Computed values

formula	symmetry	theory	shortest Ti–Ge bond length [Å]	distance between nearest titanium atoms [Å]
Ti2Ge	P63/mmc	r2SCAN meta-GGA	2.60	2.68